## HfPtGa5 (P4/mmm)
DFT-r2SCAN results
width of hyperbolic range: 0.00 eV
mean interband ε2 from 800 to 2500 nm: 39

## Sr2Pd3PtSn4 (P-4m2, no. 115)
DFT-r2SCAN results
width of hyperbolic range: 0.00 eV
mean interband ε2 from 800 to 2500 nm: 37

## SrAg4In4 (I4/m, no. 87)
DFT-r2SCAN results
width of hyperbolic range: 0.00 eV
mean interband ε2 from 800 to 2500 nm: 46

## BaPd2BiAs (P21/m, no. 11)
DFT-r2SCAN results
width of hyperbolic range: 0.00 eV
mean interband ε2 from 800 to 2500 nm: 30

## Sc6C2PS3 (C2/m)
DFT-r2SCAN results
width of hyperbolic range: 0.00 eV
mean interband ε2 from 800 to 2500 nm: 0.70

## Y2PtZn3 (Pmm2, no. 25)
DFT-r2SCAN results
width of hyperbolic range: 0.00 eV
mean interband ε2 from 800 to 2500 nm: 48

## ordered Zr0.1875Ti0.8125 (Amm2, no. 38)
DFT-r2SCAN results
width of hyperbolic range: 0.00 eV
mean interband ε2 from 800 to 2500 nm: 44

## ScCuZn2 (Cmcm, no. 63)
DFT-r2SCAN results
width of hyperbolic range: 0.00 eV
mean interband ε2 from 800 to 2500 nm: 38

## La2YPd4Ge3 (P-4m2)
DFT-r2SCAN results
width of hyperbolic range: 0.00 eV
mean interband ε2 from 800 to 2500 nm: 26

## Ca5RhAg4 (P4/mmm, no. 123)
DFT-r2SCAN results
width of hyperbolic range: 0.00 eV
mean interband ε2 from 800 to 2500 nm: 21

## BaPd2SnSb (P21/m, no. 11)
DFT-r2SCAN results
width of hyperbolic range: 0.00 eV
mean interband ε2 from 800 to 2500 nm: 27

## Sr2Ir4AlSi3 (P-4m2, no. 115)
DFT-r2SCAN results
width of hyperbolic range: 0.00 eV
mean interband ε2 from 800 to 2500 nm: 35

## CuSn (Pnma, no. 62)
DFT-r2SCAN results
width of hyperbolic range: 0.00 eV
mean interband ε2 from 800 to 2500 nm: 54

## CuPd2Te4 (C2/m, no. 12)
DFT-r2SCAN results
width of hyperbolic range: 0.00 eV
mean interband ε2 from 800 to 2500 nm: 48

## ZrAgIn (P-6m2, no. 187)
DFT-r2SCAN results
width of hyperbolic range: 0.00 eV
mean interband ε2 from 800 to 2500 nm: 37

## Sc5Pd2 (Cccm)
DFT-r2SCAN results
width of hyperbolic range: 0.00 eV
mean interband ε2 from 800 to 2500 nm: 32

## Zr6SiBi2 (P-62m, no. 189)
DFT-r2SCAN results
width of hyperbolic range: 0.00 eV
mean interband ε2 from 800 to 2500 nm: 34

## Ca3Pd4Sn2P2 (P-3m1, no. 164)
DFT-r2SCAN results
width of hyperbolic range: 0.39 eV
mean interband ε2 from 800 to 2500 nm: 8.4

## Sr2Pd5Ag5 (Pmmm)
DFT-r2SCAN results
width of hyperbolic range: 0.00 eV
mean interband ε2 from 800 to 2500 nm: 21

## CaNi3Ge2 (P63/mmc, no. 194)
DFT-r2SCAN results
width of hyperbolic range: 0.19 eV
mean interband ε2 from 800 to 2500 nm: 16

## Rh3Zn3Ga (Cmmm, no. 65)
DFT-r2SCAN results
width of hyperbolic range: 0.00 eV
mean interband ε2 from 800 to 2500 nm: 18

## LaMgZn17 (R3m, no. 160)
DFT-r2SCAN results
width of hyperbolic range: 0.00 eV
mean interband ε2 from 800 to 2500 nm: 78

## Mg5Rh4Bi (P4/mmm, no. 123)
DFT-r2SCAN results
width of hyperbolic range: 0.00 eV
mean interband ε2 from 800 to 2500 nm: 32

## InSn2Bi (R3m, no. 160)
r2SCAN+rVV10 results
width of hyperbolic range: 0.00 eV
mean interband ε2 from 800 to 2500 nm: 57